DFT results

Within r2SCAN+rVV10//rev-vdW-DF2, *Ir(CH₂CHCH₂)₃ + *O → *Ir(CH₂CHCH₂)₂(CH₂CHCH) + *OH on Ir(111) (remark: the same calculation in rev-vdW-DF2 missed its lab check) is found to have an activation barrier from the separately adsorbed reactants of 0.86 eV. acac* + N₂H₄* → Hacac* + NH₂NH* on Mo(111) (Hacac: acetylacetone (enol), acac: acetylacetonate) was studied in rev-vdW-DF2 (remark: this method missed its lab check), where its activation barrier from the separately adsorbed reactants equals 0.62 eV. the reaction Ru(dmpd)* + O* → Ru* + CH3C(CH2)CHC(CH2)(CH3)O* on Ru(10-15) (dmpd: 2,4-dimethylpentadienyl) was studied in rev-vdW-DF2 (remark: this method missed its lab check; a much lower path may exist; an earlier saddle may be higher), where its activation barrier from the separately adsorbed reactants equals 2.24 eV. the reaction of adsorbed H₂ with adsorbed F to give adsorbed HF and adsorbed H on the (110) surface of RhAl terminated by both Al and Rh was studied in r2SCAN+rVV10//rev-vdW-DF2 (remark: the same calculation in rev-vdW-DF2 missed its lab check), where its activation barrier from the separately adsorbed reactants equals 0.76 eV. *TiBr₄ + *AlH₃ → *AlH₃Br + *TiBr₃ on Al-terminated Al₃Ti(110) was studied in rev-vdW-DF2 (remark: this method missed its lab check; the program warned about an electronic state), where its activation barrier from the separately adsorbed reactants equals 0.50 eV. Within r2SCAN+rVV10//rev-vdW-DF2, the reaction Al(CH3)2* + RhF6* → Al(CH3)2F* + RhF5* on Rh(111) (remark: the same calculation in rev-vdW-DF2 missed its lab check; the energy of spin polarization is rev-vdW-DF2's; the saddle is only one stage's, and another may be higher; a lower minimum lies just before the saddle; DFT didn't follow the whole path; the slab's lower magnetic state isn't used; the top lies below the separated reactants or products) is found to have an activation barrier from the separately adsorbed reactants of -0.28 eV. Within r2SCAN+rVV10//rev-vdW-DF2, NH* + O* → OH* + N* on Co(0001) (remark: the same calculation in rev-vdW-DF2 missed its lab check) is found to have an activation barrier from the separately adsorbed reactants of 1.50 eV. the reaction Ru(Me-amd)2* + H* → Ru(Me-amd)* + HMe-amd* on Al-terminated RuAl(100) (HMe-amd: N,N'-dimethylacetamidine, Me-amd: N,N'-dimethylacetamidinate) was studied in optB88-vdW//rev-vdW-DF2 (remark: the same calculation in rev-vdW-DF2 missed its lab check; only an estimate, as no saddle converged), where its activation barrier from the separately adsorbed reactants equals 2.04 eV. the reaction Si₂H₆* + I* → SiH₃SiH₂* + HI* on Si-terminated Mo₃Si(110) was studied in RPBE//rev-vdW-DF2 (remark: an adsorbate has partly split), where its activation barrier from the separately adsorbed reactants equals 1.55 eV. *CH₃C(CH₃)O + *O → *CH₃C(CH₂)O + *OH on Cu(111) was studied in optB88-vdW//rev-vdW-DF2 (remark: the same calculation in rev-vdW-DF2 missed its lab check; a lower minimum lies just before the saddle), where its activation barrier from the separately adsorbed reactants equals 0.13 eV. the reaction SiF* + H* → HF* + Si* on Si-terminated MnP-type RhSi(011) (axes b < a < c) was studied in RPBE//rev-vdW-DF2, where its activation barrier from the separately adsorbed reactants equals 1.89 eV. the reaction Si2H6* + Cl* → SiH3SiH2* + HCl* on Sc/Si-terminated ScSi(010) (axes c < a < b) was studied in rev-vdW-DF2 (remark: this method missed its lab check; the program warned about an electronic state; a reactant or product has no intact minimum), where its activation barrier from the separately adsorbed reactants equals 2.75 eV.